Simulation summary

We ran an optimally tuned hybrid with spin-orbit coupling on Ga3O3N (R-3m) and found that its calculated VBM–CBM gap is 3.93 eV.